First-principles data

With r2SCAN, we obtain for the Zn_{Sn} defect in rock-salt tin selenide [Fm-3m, cubic] (1 in 16) (remark: doubtful: the cells may differ in a second way, such as a distortion that only some of them made, so their differences needn't come from the stated change) a substitution energy E_sub of -0.28 eV.
With PBEsol, we obtain for As substituting for Se (site 1 of 3) in WMo3Se6Te2 [Cm] (1 in 12) (remark: doubtful: it includes the strain energy of another functional's geometry) a substitution energy E_sub of 1.39 eV.
With r²SCAN+D4, we obtain for Br substituting for I (5-fold site) in Cs3LaI6 [P42/m] (1 in 24) (remark: doubtful: it includes the strain energy of another functional's geometry) a substitution energy E_sub of -0.48 eV.
With LDA, we obtain for the H_{O} defect (site 7 of 9) in delta-strontium metasilicate (1 in 18) (remark: doubtful: it includes the strain energy of another functional's geometry) a substitution energy E_sub of 7.30 eV.
With BLYP, we obtain for the Mg_{Sb} defect in Cu2LiSbSe4 [I-42m, tetragonal] (1 in 4) (remark: doubtful: it includes the strain energy of another functional's geometry) a substitution energy E_sub of -1.39 eV.
With r²SCAN+rVV10, we obtain for the P_{S} defect in S2Sc3Te2 [P-1, triclinic] (1 in 10) (remark: doubtful: it includes the strain energy of another functional's geometry) a substitution energy E_sub of 1.25 eV.
With rev-vdW-DF2, we obtain for the Sn_{Ga} defect in GaGe3Ni4Sc2 [P-4m2, tetragonal] (1 in 4) (remark: doubtful: it includes the strain energy of another functional's geometry) a substitution energy E_sub of 1.23 eV.
With rVV10, we obtain for the Bi_{Mo} defect in MoS2Te2W [P21/m, monoclinic] (1 in 4) a substitution energy E_sub of 3.10 eV.
Calculations on the Ti_{Hf} defect (next to 2 S and 4 Se) in a sheet of Hf2S7Se3Zr3 (1 in 4) with vdW-DF-C09 (remark: doubtful: it includes the strain energy of another functional's geometry) yield a substitution energy E_sub of 0.73 eV.
With optB86b-vdW, we obtain for P substituting for S in Cu2ZnSnSSe3 [P1] (1 in 4) (remark: doubtful: it includes the strain energy of another functional's geometry) a substitution energy E_sub of 1.19 eV.
With PET-OMat-S (machine-learned potential), we obtain for the In_{Zn} defect (8-fold site) in Ru9Sb8Zn7 [Fm-3m, cubic] (1 in 7) a substitution energy E_sub of 1.19 eV.
With r2SCAN, we obtain for the Hf_{Ca} defect (9-fold site) in Ca3Ga3Ni2 [P21/m, monoclinic] (1 in 12) a substitution energy E_sub of 0.22 eV.
With PET-OMat-S (machine-learned potential), we obtain for the Si_{Co} defect in L12 Co3Ta [Pm-3m, cubic] (1 in 24) a substitution energy E_sub of -0.75 eV.
With r²SCAN+D3(BJ)-ATM, we obtain for Ge substituting for Ti (14-fold site) in Ti [P6/mmm] (1 in 36) a substitution energy E_sub of -1.10 eV.
With LDA, we obtain for the Se_{Sb} defect in BrCdSbSr [R-3m, rhombohedral] (1 in 8) (remark: doubtful: it includes the strain energy of another functional's geometry) a substitution energy E_sub of -0.45 eV.
Calculations on Pd substituting for Cu in Cu2ZnSnSe4 [I-42m] (1 in 8) with PBEsol yield a substitution energy E_sub of 0.56 eV.
Calculations on the Bi_{Si} defect in PdSc6Si2 [P31m, trigonal] (1 in 6) with r²SCAN+SOC (remark: doubtful: it includes the strain energy of another functional's geometry) yield a substitution energy E_sub of -0.03 eV.
With PBEsol, we obtain for Ag substituting for Cu in La3CuSnS7 [P63] (1 in 4) a substitution energy E_sub of 0.38 eV.
Calculations on the Ni_{Al} defect (next to 8 Al and 4 Ti) in Al2Ti [I41/amd, tetragonal] (1 in 16) with PBEsol yield a substitution energy E_sub of -0.10 eV.
Calculations on the Si_{Al} defect (site 2 of 3) in Al3Ga2N2P3 [P1, triclinic] (1 in 9) with r²SCAN+D3(BJ) (remark: doubtful: it includes the strain energy of another functional's geometry) yield a substitution energy E_sub of 1.43 eV.
Calculations on the Br_{F} defect (site 1 of 3) in F5MnSr [C2/c, monoclinic] (1 in 20) with r2SCAN (remark: not the ground state) yield a substitution energy E_sub of 2.88 eV.
Calculations on the Pt_{Ni} defect in NiTi2 [Fd-3m, cubic] (1 in 8) with r²SCAN+rVV10 yield a substitution energy E_sub of -1.45 eV.
With r²SCAN+SOC, we obtain for Al substituting for Sn in NiAs-type SnCu [P63/mmc] (1 in 16) a substitution energy E_sub of -0.05 eV.
With SCAN, we obtain for the Na_{Mg} defect (site 2 of 2) in BiMgO3 [R3, rhombohedral] (1 in 8) (remark: doubtful: it includes the strain energy of another functional's geometry) a substitution energy E_sub of 3.49 eV.
With PET-OMat-S (machine-learned potential), we obtain for the Hg_{Al} defect in AlGaS4Sr [P4/nbm, tetragonal] (1 in 4) a substitution energy E_sub of 3.98 eV.
With r²SCAN+D3(BJ), we obtain for the In_{Bi} defect (6-fold site) in laitakarite (Bi4Se3) (1 in 16) a substitution energy E_sub of -0.37 eV.
Calculations on the In_{Si} defect in Ge2Hf3Ni4Si2 [C2/m, monoclinic] (1 in 6) with r2SCAN yield a substitution energy E_sub of 2.16 eV.
With PBEsol, we obtain for Cu substituting for Mg (site 1 of 2) in Mg3HfZr12 [P4/mmm] (1 in 6) a substitution energy E_sub of 0.18 eV.
Calculations on the Re_{Ti} defect in Se4Ti3 [P63/m, hexagonal] (1 in 12) with r2SCAN yield a substitution energy E_sub of 3.21 eV.
With mBEEF, we obtain for the Bi_{Sb} defect (site 8 of 8) in Ga7InSb8 [Cm, monoclinic] (1 in 24) (remark: doubtful: it includes the strain energy of another functional's geometry) a substitution energy E_sub of 0.40 eV.
Calculations on the Br_{I} defect (2-fold site) in polonium tetraiodide [P-1, triclinic] (1 in 24) with r²SCAN+D3(BJ) yield a substitution energy E_sub of -0.24 eV.
Calculations on the Re_{W} defect (site 3 of 3) in Al2C3W5 [R-3m, rhombohedral] (1 in 20) with rev-vdW-DF2 (remark: doubtful: it includes the strain energy of another functional's geometry) yield a substitution energy E_sub of 0.18 eV.